Computed values

Compound	Space group	Functional	Mean electron mass [electron masses]
SrYbI2F2	P4mm, no. 99	r2SCAN+rVV10	0.39